[RPBE//r2SCAN+rVV10] fluorinated m-HfO2(-111), F areal density 18.3 × 10¹⁴ cm⁻², reaction Hf* + F* + Zn(C2H5)2(g) → Hf(C2H5)* + ZnF(C2H5)(g) at a top Hf atom (originally bonded to already come out onto the surface, 6.3 Å from its site, and has 6 F), restructured surface, 1.31 nm² supercell (remark: not checked against measurements; the surface has many rebuilt forms, and lower ones may exist; the surface is metastable, as it has a lower form): reaction energy of the ligand's uptake = 1.22 eV
[r2SCAN] amorphous InGaZnO4 (cooled at 270 K/ps), Ga atom (bonded to 4 O; 3.21 Å from the defect) at an O vacancy holding one H (charge -1; as H on metal; the missing O was bonded to 2 In and 1 Ga; nearest metals Zn at 1.5 Å, In at 1.9 Å, Zn at 2.1 Å, Zn at 2.6 Å and Ga at 3.0 Å) (remark: such values missed their lab check; a learned potential made the glass; metals trap two of the electrons, and in HSE06 such forms are almost never as stable as charge +1; includes a lasting rearrangement of the glass): quadrupole coupling C_Q of ⁷¹Ga = 20.4 MHz, field-gradient asymmetry η = 0.73
[rev-vdW-DF2//r2SCAN+rVV10] N2H4/β-Si3N4(0001) with 6.0 OH and 6.0 NH per nm², molecular adsorption, coverage 0.67 nm⁻² (remark: not checked against measurements; the surface is metastable, as it has a lower form): adsorption energy (negative if bound) = -0.86 eV
[transition-state theory on r2SCAN-D4//PBE0-D3(BJ) with Lindemann falloff] gas-phase reaction AlH(CH3)Br → Al(CH3) + HBr (remark: the same calculation in ωB97M-V missed its lab check on main-group rates; the saddle lies below the separated products): log10 of the rate constant in s⁻¹ (300 °C, in 100 Pa of N2) = -10.8
[RPBE//r2SCAN+rVV10] otherwise clean Si0.5Ge0.5(001)-(2×1) coherently strained to Si (−2.0% strain), reaction GeH2* → GeH* + H* (decomposition of an adsorbed fragment; the group's H moves to a surface Ge atom that is bonded to its site) bridging neighbouring atoms of two dimers in one row (Si and Si), periodic surface cell, 2.36 nm² (remark: r2SCAN+rVV10 missed its lab check on barriers; a state with two lone dangling bonds may have a lower, spin-polarized form; one random arrangement of the alloy): activation barrier = 0.85 eV
[RPBE//rev-vdW-DF2] an adlayer of CHC on Al-terminated Al3Ta(110), 1.4 nm² cell (remark: not checked against measurements): mean formation energy per adsorbate (0.7 per nm², against CH4(g) and H2(g)) = 3.83 eV
[r2SCAN] an extra Si atom in amorphous Ti42C17N41, relaxed from the largest voids, mean over sites (remark: a learned potential made the glass): Bader charge of Si (at rest) = 2.35 e, Bader volume of Si (at rest) = 7.0 Å³, magnetic moment of Si (at rest) = 0.0 μB, distance from Si to its nearest atom (at rest) = 1.76 Å
[r2SCAN] interstitial H at the interfaces of SiO2 with both polar surfaces of 4H-SiC, 1.2 Å into the amorphous SiO2 from interface 1, the Si face, (0001), of 4H-SiC against SiO2, bonded to 1 C at charge +2, bonded to 1 Si at charge -1 (remark: one site in one model; includes a wider rearrangement of the stack; the same calculation in HSE06 missed its lab check): effective correlation energy U (charge +1) = 1.84 eV, effective correlation energy U (charge 0) = 1.15 eV
[r2SCAN+rVV10] single O adatom on the Ti(0001) surface (remark: this method missed its lab check on barriers): hopping diffusion barrier in the easiest direction = 0.645 eV
[harmonic transition-state theory on rev-vdW-DF2] the reaction H2O* → OH* + H* on Mo/Si-terminated tetragonal MoSi2(110) (remark: this method missed its lab check on barriers): log10 of the forward rate constant in s⁻¹ (200 °C) = 3.5, log10 of the forward rate constant in s⁻¹ (300 °C) = 5.0, log10 of the forward rate constant in s⁻¹ (400 °C) = 6.1, log10 of the backward rate constant in s⁻¹ (300 °C, per site at unit coverages) = 1.6, log10 of the reaction probability per collision from the gas (300 °C) = -4.2
[r2SCAN + a Boltzmann size-effect model] CaZn5 (P6/mmm), (10-11)-oriented single crystal, current direction [-12-10], completely diffuse boundary scattering at the surfaces (remark: not checked against measurements; its bulk resistivity comes from a calculation that missed its lab check): square-wire resistivity at 295 K (5 nm wide) = 29.1 μΩ cm, square-wire resistivity at 295 K (10 nm wide) = 22.3 μΩ cm, square-wire resistivity at 295 K (20 nm wide) = 18.5 μΩ cm
[transition-state theory on PBE0-D3(BJ)] the gas-phase reaction Cu(acac)2 + H2 → CuH(acac) + Hacac, acac: acetylacetonato (remark: not checked against measurements; the saddle lies below the separated products; oxidative addition wasn't searched): log10 of the rate per molecule in s⁻¹ under 100 Pa of the co-reactant (200 °C) = -8.0, log10 of the rate per molecule in s⁻¹ under 100 Pa of the co-reactant (300 °C) = -5.8, log10 of the rate per molecule in s⁻¹ under 100 Pa of the co-reactant (400 °C) = -4.3
[LAK with a full core hole on r2SCAN geometries] a-In–Ga–Zn–O with cation ratio In:Ga:Zn = 4:1:1, O atom (neighbours In at 2.05 Å (which has 5 O), In at 2.11 Å (6 O), In at 2.22 Å (6 O)), melt-quench model no. 2, without defects, 1 eV smearing, energy calibration from the experimental ZnO peak position (remark: such values missed their lab check; a learned potential made the glass): onset of the O K-edge absorption (where the cross-section reaches 0.25 Mb) = 530.75 eV, centroid of the O K-edge absorption (over 528 to 548 eV) = 538.17 eV, peak energy of the O K-edge absorption (1st of 3 peaks) = 533.0 eV, peak energy of the O K-edge absorption (2nd of 3 peaks) = 539.1 eV, peak energy of the O K-edge absorption (3rd of 3 peaks) = 547.1 eV
[transition-state theory on ωB97M-V//r2SCAN+rVV10] methyl-terminated amorphous SiO2 with residual OH (2.8 Si-CH3 and 1.4 OH per nm²), a model of SiOCH, reaction O-H* + RuCpEt(CO)2 → O-Ru(C5H5)(CO)2* + C2H6 (RuCpEt(CO)2 = dicarbonyl(cyclopentadienyl)(ethyl)ruthenium) at a full inhibitor layer of (dimethylamino)trimethylsilane (bound by SiMe3(NMe2) + H* → SiC3H9* + C2H7N; 0.7 per nm²), supercell area 1.45 nm², p_gas = 10 Pa (remark: not checked against measurements; a higher saddle may lie on the way; an unconfirmed saddle; one patch of a glass that a learned potential made; the slab may have a lower form; with estimated vibrations): log10 of the net rate per site in s⁻¹, ignoring competing reactions (150 °C) = -26.5, log10 of the net rate per site in s⁻¹, ignoring competing reactions (250 °C) = -21.7, log10 of the net rate per site in s⁻¹, ignoring competing reactions (350 °C) = -18.4
[r2SCAN-D4//ωB97X-D3(BJ)] gas-phase ion-pair formation e⁻ + HfCl(NMe2)2 → Hf(NMe2)2⁺ + Cl⁻ + e⁻ (remark: not checked against measurements): thermochemical threshold energy at 0 K = 7.47 eV
[transition-state theory on r2SCAN+rVV10] hydrogenated amorphous silicon nitride (SiN:H) with 20% H (modelled as Si44N62H26), reaction Si-N + CH3OH → Si-OCH3 + H-N of one molecule with one Si-N bond, at one 1.76 Å bond picked as typical, with the attacked Si bonded to 4 N, and the leaving N to 1 H and 2 Si at angles of 103° and 121° to the bond (remark: not checked against measurements; the glass is a bond-switching model; other bonds change too; the attacked bond doesn't fully break; no tunnelling or back reaction): log10 of the rate per bond in s⁻¹ (in equilibrium with the gas at 1 bar, 400 °C) = -16.7, log10 of the rate per bond in s⁻¹ (in equilibrium with the gas at 1 bar, 900 °C) = -8.4
[r2SCAN] C16 Zr2Ni (I4/mcm), r2SCAN-relaxed structure: product ρλ of resistivity and mean free path (constant mean free path, along a) = 13.9 ×10⁻¹⁶ Ω m², product ρλ of resistivity and mean free path (constant mean free path, along c) = 17.1 ×10⁻¹⁶ Ω m², product ρλ of resistivity and mean free path (constant mean free path, from the conductivity's mean over directions) = 14.8 ×10⁻¹⁶ Ω m²
[r2SCAN+rVV10//rev-vdW-DF2] decomposition of chemisorbed or physisorbed CNC(CH3)NC to surface-bound CNC(CH2)NC and H on Co/Si-terminated CoSi(100) (remark: not checked against measurements; the slab's lower magnetic state isn't used): reaction energy (each species adsorbed separately) = 0.24 eV
[optB88-vdW//rev-vdW-DF2] Al(N(CH3)2)Cl2 fragment on the aluminum/Co-terminated CoAl(110) surface (remark: the same calculation in rev-vdW-DF2 missed its lab check; some starts fell apart, so it may be short-lived): adsorption energy (negative if bound) = -2.35 eV, formation energy (against Al(s), CH4(g), NH3(g), HCl(g) and H2(g)) = -3.19 eV
[PBEsol ΔSCF on HSE06 geometries] amorphous HfO2 on amorphous In3GaZn2O8, In atom (bonded to 5 O at 2.04 to 2.23 Å; 2.4 Å from the defect's centre; 2.5 Å into the amorphous In3GaZn2O8 from the interface) at an O vacancy (charge +2; 1.6 Å into the amorphous In3GaZn2O8 from the interface) in a stack (remark: atoms' shifts narrowly missed their lab check; one small model of the interface; includes a wider rearrangement of the stack): core-level In 3d binding-energy shift (relative to the same atom without the defect) = 0.59 eV, initial-state part of the In 3d shift (relative to the same atom without the defect) = 0.64 eV, final-state (screening) part of the In 3d shift (relative to the same atom without the defect) = -0.05 eV
[rev-vdW-DF2] Mo(110) surface with adsorbed Mo(N(CH3)2): net Bader charge on the adsorbate = -0.27 e, work function change on adsorption (one adsorbate per 1.12 nm²) = -0.71 eV, highest harmonic wavenumber of the adsorbate = 2977 cm-1
[rev-vdW-DF2] adlayer of Cp on N-terminated ε-TaN(10-11), cell cross-section 1.96 nm^2 (remark: not checked against measurements): mean formation energy per adsorbate (0.5 per nm², against CH4(g) and H2(g)) = 3.68 eV, mean formation energy per adsorbate (1.0 per nm², against CH4(g) and H2(g)) = 3.72 eV, mean formation energy per adsorbate (1.5 per nm², against CH4(g) and H2(g)) = 3.74 eV, mean formation energy per adsorbate (2.0 per nm², against CH4(g) and H2(g)) = 3.80 eV, mean formation energy per adsorbate (2.6 per nm², against CH4(g) and H2(g)) = 3.94 eV, mean formation energy per adsorbate (3.1 per nm², against CH4(g) and H2(g)) = 4.00 eV
[r2SCAN] a-In–Ga–Zn–O with cation ratio In:Ga:Zn = 1:3:6, O atom (bonded to 4 Zn; 2.72 Å from the defect) at interstitial H (charge -1; as H on metal; nearest metals Zn at 1.6 Å, Zn at 1.7 Å, Zn at 2.7 Å, Zn at 3.0 Å and Zn at 3.0 Å) (remark: such values missed their lab check; a learned potential made the glass; usually not the lowest form at this charge): quadrupole coupling C_Q of ¹⁷O = 1.99 MHz, field-gradient asymmetry η = 0.12
[PBE0-D3(BJ) on r2SCAN+rVV10 geometries] amorphous-phase MgSiO3, reaction Si-O + H2O → Si-OH + H-O of one molecule with one Si-O bond, scission of one typical 1.62 Å bond, first shell of attacked Si: 4 O, of departing O: 1 Si + 2 Mg, O-centered angles involving this bond 98° and 130° (remark: barely checked against measurements; a learned potential made the glass; other bonds change too; probably about 0.2 eV too low, to judge by coupled cluster on molecules; the search is unsure in glasses with a metal; the attacked bond doesn't fully break): transition-state energy (relative to the free gas and the empty glass) = 1.61 eV
[DD-PBE0 on r2SCAN geometries] one Mg atom dissolved in the fluorosilicate dielectric (SiOF) with 7% F, most stable site in each amorphous cell, cell-averaged (remark: not checked against measurements; the glass is a bond-switching model): transition level above valence band (+2/0) = 6.67 eV
[scalar-relativistic r2SCAN] two-atom system of uncharged Sc and Pb in free space, lowest state found, φ defined by V(r) = (Z_1Z_2e²/4πε_0r)φ(r) (remark: not checked against measurements; lacks spin-orbit coupling, which matters here): screening function (1.6 Å apart) = 0.00117, screening function (1.8 Å apart) = 0.000541, screening function (2 Å apart) = 0.000193, screening function (2.2 Å apart) = 1.03e-05, screening function (2.4 Å apart) = -0.000108, screening function (2.6 Å apart) = -0.000172
[PW6B95-D3(BJ)//ωB97X-D3(BJ)] the gas-phase silylation Ni(CH2CHCH2)Cp + SiH4 → Ni(SiH3)Cp + CH3CHCH2 (remark: not checked against measurements): reaction enthalpy at 298 K = 61.4 kJ/mol
[r2SCAN ΔSCF] MgO (Fm-3m), (N_O + Vac_O) complex, charge +1, atom: Mg with 4 O at 1.98 to 2.13 Å and 1 N at 2.03 Å, 2.0 Å from the defect (remark: such values missed their lab check, which had only other elements; the frozen core may make Mg's shifts 10 to 20% too large): core-level Mg 2p binding-energy shift (relative to the perfect crystal) = -0.06 eV, initial-state part of the Mg 2p shift (relative to the perfect crystal) = 0.11 eV, final-state (screening) part of the Mg 2p shift (relative to the perfect crystal) = -0.17 eV
[ωB97M-V//ωB97X-D3(BJ)] gas-phase dissociation GeCl3(NHMe)⁺ → GeCl3⁺ + NHMe (remark: not checked against measurements): dissociation energy at 0 K = 2.73 eV
[DD-RSH-CAM] 2H-MoSe2 (P6_3/mmc), point defect Ta_Mo (remark: this method missed its lab check): highest stable charge = 0.00 e, lowest stable charge = -1 e
[r2SCAN] amorphous indium-zinc oxide (1:5 In:Zn), O atom (bonded to 2 In and 2 Zn; 2.74 Å from the defect) at an O vacancy (charge +2; the missing O was bonded to 3 In and 2 Zn; nearest metals In at 2.5 Å, In at 2.5 Å, Zn at 2.5 Å, In at 2.6 Å and Zn at 2.7 Å) (remark: not checked against measurements; a learned potential made the glass; without the cell's charged background, about 0.2 eV higher per unit of positive charge; with the core hole its sign may differ): initial-state O 1s binding-energy shift (relative to its element's mean in the defect-free film) = 0.04 eV, initial-state O 1s binding-energy shift (relative to the same atom without the defect) = 0.38 eV
[B3LYP-D4/C-PCM with no outer waters] aqueous [Zn(HCO3)(OH)(H2O)3], trigonal bipyramidal, singlet, ligand bound by 1 O, protonated at O; ligand, in any protonation state: carbonate: O-H bond length of the most positive H = 0.971 Å, zero-point energy = 297.4 kJ/mol, coordination number of Zn = 5